Simulation summary

## Y5Th3Ru8(110) surface (Pm-3m)
r2SCAN+rVV10 results
surface energy: 1.76 J/m2